First-principles data

crystal; symmetry; system; functional; remark; result; observed
1H-CaAlSi (112̄0); -; 4.2 Å film; PBE; -; workfunction 3.77 eV; -
Ca3Ag3P2Bi; P3; Se substituting for P (next to 3 Ag and 6 Ca), 1 in 6; RPBE; doubtful: it includes the strain energy of another functional's geometry; substitution energy E_sub -0.12 eV; -
trigonal HfZrCN; #156; -; r2SCAN; doubtful: it includes the strain energy of another functional's geometry; heat of formation -1.42 eV per atom; -
tetragonal ZrO₂ (zirconium oxide); #137; (1 0 1) slab, 8.8 Å film; PBE; -; electron affinity (EA) 3.07 eV; ZrO2 (phase not stated): electron affinity = 2.5 eV